Calculated properties

2H-molybdenum disulfide (No. 194), defect pair of an O substitutional on S and a Nb substitutional on Mo, 2H phase, experimental lattice parameters, -1 charge state, Cs symmetry; DFT-HSE06; average O–Mo bond length over 2 bonds to the defect O 2.057 Å
α-alumina, Cd substitutional on Al, net charge -1 e; PBEsol (partly with r2SCAN force constants) + T-matrix (remark: not checked against measurements; the defect's scattering is probably a little low; a charged defect's resonance can depend on the cell's size); frequency of the lowest phonon-scattering resonance, sharp or broad, determined from scattering phase shifts 3.3 THz
amorphous In-Ga-Zn oxide (In:Ga:Zn = 2:1:3), In atom (bonded to 5 O at 2.06 to 2.30 Å), defect-free, quenched sample 4; r2SCAN with semicore states (remark: such values missed their lab check, which had only other elements; a learned potential made the glass); C_Q(¹¹⁵In) -286 MHz
amorphous In-Zn oxide (In:Zn = 1:2), O atom (bonded to 1 In and 3 Zn; 2.63 Å from the defect) at an O vacancy holding one H (charge -1; as H on metal; the missing O was bonded to 1 In and 3 Zn; nearest metals Zn at 1.9 Å, Zn at 2.1 Å, In at 2.3 Å, Zn at 2.4 Å and Zn at 2.8 Å); DFT-r2SCAN (remark: such values missed their lab check; a learned potential made the glass; it may ionize in a larger cell; metals trap two of the electrons, and in HSE06 such forms are almost never as stable as charge +1; the sign means little, as η is near 1); ¹⁷O quadrupolar coupling constant C_Q -1.61 MHz; asymmetry parameter of the nuclear quadrupole interaction 0.97
SiO2 on 4H-SiC(1-100), Si atom (bonded to 3 O at 1.66 to 1.71 Å and 1 Si at 2.48 Å; 1.3 Å from the defect's centre; 5.4 Å into the amorphous SiO2 from the interface) at an O vacancy (charge 0; 5.4 Å into the amorphous SiO2 from the interface) in a stack; PBEsol ΔSCF on HSE06 geometries (remark: atoms' shifts narrowly missed their lab check; one small model of the interface; the frozen core made Si's shifts 12% too large in test molecules; includes this model's interface dipole); Si 2p binding energy minus its average over interior sites of the 4H-SiC without the defect 2.38 eV; Si 2p initial-state shift with respect to the average binding energy in the interior of the 4H-SiC without the defect 1.38 eV; core-hole relaxation contribution to the Si 2p chemical shift vs. the defect-free 4H-SiC interior average 1.00 eV
aqueous cleavage of the Si-O bond of Si(CH3)3-OH (a cluster model of a low-k organosilicate) by OH⁻, 3 additional explicit water molecules, 1 M etchant, associative mechanism; DLPNO-CCSD(T)/CBS//B3LYP-D4 plus ωB97M-V/SMD solvation (remark: this method missed its lab check); ΔGRC relative to isolated reactants (T = 25 °C) 3.8 kJ/mol; activation free energy from the separated reactants to the first transition state (Si–O bond formation) at 25 °C 76.2 kJ/mol; ΔG of the adduct intermediate with respect to the separate reactants at 25 °C 61.2 kJ/mol; Gibbs energy of the Si–O cleavage transition state (TS2) at 25 °C measured from the reactants at infinite separation 79.0 kJ/mol; ΔG of the product complex vs. separated reactants (25 °C) 4.6 kJ/mol
an N vacancy with added F near the interface of Si3N4 on the polar faces of GaN, 3.9 Å into the GaN from interface 1, the Ga face, (0001), of GaN against Si3N4; HISS (remark: one site in one model; a metastable level in HSE06; the same calculation in HSE06 missed its lab check); ε(+2/+1) − E_VBM, GaN 3.14 eV; ε(+1/0) − E_VBM, GaN 2.86 eV
NH* dissociation into H* and N* on Mo(321) with 14.4 preadsorbed NH per nm², periodic surface cell of 1.11 square nanometres; harmonic transition-state theory on optB88-vdW//rev-vdW-DF2 (remark: the same calculation in rev-vdW-DF2 missed its lab check on clean surfaces' barriers; the layer rearranges into a higher form than its reference, and a lower one may exist; the search may have missed a lower arrangement of the layer); base-10 logarithm of the forward reaction rate constant in s⁻¹ at 200 °C 4.3; base-10 logarithm of the forward reaction rate constant in s⁻¹ at 300 °C 5.8; base-10 logarithm of the forward reaction rate constant in s⁻¹ at 400 °C 6.9; log10(k_rev/s⁻¹) at 300 °C, per site at unit coverages 0.8
single platinum atom on the (0001) face of zinc; r2SCAN+rVV10 (remark: this method missed its lab check on barriers; the adatom is metastable, as it's lower once it enters or rearranges the surface); minimum activation energy for surface diffusion by hopping 0.016 eV; Ea (exchange mechanism, adatom with surface atom) 0.537 eV
a-Ga-Zn-O (cation ratio Ga:Zn = 1:5), H atom (neighbours Zn at 1.61 Å (which has 3 O), Zn at 1.76 Å (4 O); nearest O at 2.60 and 2.71 Å) at interstitial H (charge -1; as H on metal; nearest metals Zn at 1.6 Å, Zn at 1.8 Å, Zn at 3.1 Å, Zn at 3.2 Å and Ga at 3.3 Å); LAK on r2SCAN geometries (remark: such values missed their lab check, which had only other elements; a learned potential made the glass; usually not the lowest form at this charge); C_Q(²H) 0.092 MHz; asymmetry parameter of the nuclear quadrupole interaction 0.02
Si-Ge bond breaking by H2O in the water-solvated Si(GeH3)(OH)2-GeH3 cluster model of SiGe, associative route in pure H₂O, 2 explicit waters in addition to the reactants; LC-ωPBE-D3(BJ)/SMD//B3LYP-D4 (remark: this method missed its lab check); ΔGRC relative to isolated reactants (T = 25 °C) 11.8 kJ/mol; activation free energy from the separated reactants to the first transition state (Si–O bond formation) at 25 °C 61.6 kJ/mol; Gibbs free energy at 25 °C of adduct intermediate Int1 referenced to the infinitely separated reactants 59.5 kJ/mol; Gibbs energy of the Si–Ge cleavage transition state (TS2) at 25 °C measured from the reactants at infinite separation 90.9 kJ/mol; ΔG of the second intermediate vs. separated reactants (bond broken, new group bound to the center, 25 °C) 88.4 kJ/mol; ΔG(separated reactants → H-transfer TS3) at 25 °C 90.5 kJ/mol
a-Ga-Zn-O (cation ratio Ga:Zn = 1:1), H atom (neighbours Ga at 1.56 Å (which has 3 O); nearest O at 2.78 and 2.80 Å) at an O vacancy holding one H (charge -1; as H on metal; the missing O was bonded to 1 Ga and 3 Zn; nearest metals Ga at 1.8 Å, Zn at 2.6 Å, Zn at 2.6 Å, Zn at 2.7 Å and Ga at 2.8 Å); HSE06 on r2SCAN geometries (remark: such values missed their lab check, which had only other elements; a learned potential made the glass; metals trap two of the electrons; includes a lasting rearrangement of the glass); C_Q(²H) 0.075 MHz; asymmetry parameter of the nuclear quadrupole interaction 0.01
slab model of the tetragonal HfO2 (001) surface (P42/nmc, free-standing, 6 cation layers), indices for (a, b, c) = (3.6, 3.6, 5.2) Å, 2 NH3(ads) per 25 Å² on each side; r2SCAN on r2SCAN+rVV10 geometries (remark: not checked against measurements; the bare film is only metastable; it may have no barrier to the lower form; only metastable); integral adsorption energy per NH3, starting from the uncovered film (negative for exothermic uptake) -0.737 eV
wurtzite AlN (P63mc), Zr on Al's site next to interstitial H, charge -1, spin 1/2, about Cs symmetry, nucleus: Al with 4 N at 1.81 to 1.90 Å, 3.23 Å from the atom with the most spin, mean of 2 alike; DFT-HSE06 (remark: the sign means little, as η is near 1); ²⁷Al CQ 3.78 MHz; nuclear quadrupole coupling asymmetry η 0.93
Hf (hafnium) (No. 194), vacancy-assisted Li migration, occupying the Hf lattice site, associated with a missing Hf atom; RPBE on r2SCAN geometries (remark: the same calculation in r2SCAN missed its lab check on differences between solutes); intrinsic diffusion activation energy (equilibrium vacancies) 3.10 eV; Q at fixed vacancy concentration 0.86 eV
MgZnO2, Pmc2₁ phase, with 12.5% of Mg replaced by Mo (2.6 × 10^21 cm^-3), ordered alloy, periodic array of neutral dopants, at the undoped r2SCAN lattice, site symmetry 1, no spin-orbit coupling; LAK on r2SCAN geometries (remark: not checked against measurements; the host is distorted throughout the cell; another form is close in energy, and other methods may prefer it; the conduction band edge is ill-defined); doping-induced shift of the lowest sublevel of the split conduction band edge (majority spin) -1.248 eV; spectral weight carried by the lowest component of the split majority-spin conduction band edge 9 %; doping-induced shift of the second-lowest majority-spin CBM sublevel -1.196 eV; spectral weight of level 2 (second-lowest in energy) of the split conduction band edge, majority spin 28 %; doping-induced shift of the third-lowest level into which the conduction band edge splits, majority spin -0.810 eV; spectral weight of the third-lowest CBM-derived level (majority spin) 8 %
reaction Rh(cod)(Cp)* → Rh(cyclo[CH2CH2CHCHCH2CHCHCH])(Cp)* + H* on Rh(211) precovered with 7.3 CO per nm², 1.78 nm² cell, cod: 1,5-cyclooctadiene; optB88-vdW//rev-vdW-DF2 (remark: the same calculation in rev-vdW-DF2 missed its lab check on clean surfaces' barriers; the barrier may be far too high, as the path may not begin at the reactant's lowest pose); apparent activation energy relative to the gas-phase reactant -0.92 eV; ΔEa,app (covered − clean), with gas-phase reference states 1.64 eV
polar orthorhombic (Pca21) Hf0.5Zr0.5O2 with Al on 6.25% of the cation sites and Ta on 6.25% of the cation sites, (001) film at -2% biaxial strain, one quasi-random Hf14Zr14Al2Ta2O64 cell, uniform polarization reversal through the tetragonal structure; DFT (LDA) (remark: not checked against measurements; the tetragonal structure is distorted); polarization switching barrier 58.9 meV per formula unit; energy difference between the reversed and initial states at fixed dopant positions 2.7 meV per formula unit; spontaneous polarization Ps (half the switched charge along c) 59.0 μC cm⁻²
tetragonal (P42/nmc) Hf0.5Zr0.5O2 with Tb on 6.25% of the cation sites and compensating vacancies on 1.56% of the O sites, stress-free, one quasi-random Hf15Zr15Tb2O63 cell; HSE06 on r2SCAN+rVV10 geometries (remark: not checked against measurements; 4f levels left out); shift of the highest occupied level from its position in the polar Pca2_1 phase, using anion alignment -0.10 eV; CBO with respect to the polar Pca21 phase, aligned at the anions 0.82 eV
zinc-blende silicon carbide, Ir substitutional on Si, 3C polytype, charge 0, spin 1/2, about Cs symmetry, nucleus: C with 4 Si at 1.88 to 1.89 Å, 4.77 Å from the atom with the most spin, mean of 2 alike, the highest in isotropic coupling's size of 4 such; r2SCAN on HSE06 geometries (remark: probably depends on the cell's size); ∫(ρ↑ − ρ↓) dV over the atom's Voronoi cell 0.009 electrons
interstitial O near the interface of SiO2 with GaN of either polarity, 3.0 Å into the GaN from interface 1, the Ga face, (0001), of GaN against SiO2, bonded to 4 Ga at charge +2, bonded to 3 Ga + 1 N at charge 0; DFT-HSE06 (remark: one site in one model; the defect moves or rebonds away from this site); total spin magnetic moment (q = +2) 2 μB; nearest-neighbor distance of the O atom, to Ga, charge state +2 1.967 Å; intrinsic atomic orbital (IAO) partial charge of O in charge state +2 -0.70 e; Hirshfeld spin moment of the N atom carrying the most spin, charge state +2 0.77 μB
an NbOI2-type monolayer of HfOF2, relaxed from a polar start; r2SCAN+rVV10 (remark: it has no polar well; another form is lower than the polar one); lattice constant along the metal–oxygen chains 3.930 Å; repeat distance along the halogen-bridged axis 6.624 Å; metal dimerisation, long minus short metal-metal distance across the halogen bridges 0.000 Å
gaseous N2H2, name: diazene; binary-encounter-Bethe (BEB) theory on G0W0 levels//ωB97X-D3(BJ) (remark: not checked against measurements); total ionization cross section at an incident electron energy of 12 eV 0.164 Å²; total ionization cross section at an incident electron energy of 15 eV 0.464 Å²; total ionization cross section at an incident electron energy of 20 eV 1.27 Å²; total ionization cross section at an incident electron energy of 30 eV 2.60 Å²; total ionization cross section at an incident electron energy of 50 eV 3.88 Å²; total ionization cross section at an incident electron energy of 70 eV 4.26 Å²
Ru2Al3 (No. 139), vacancy-assisted W migration, occupying the Ru lattice site, associated with a missing Ru atom; optB86b-vdW on r2SCAN geometries (remark: not checked against measurements; an upper bound; activation energies built on it missed their lab check); in-plane migration barrier, (001) plane 3.14 eV; upper bound on the 3D migration barrier 6.54 eV; highest saddle-point energy for solute jumps, relative to the most stable solute–vacancy pair 2.60 eV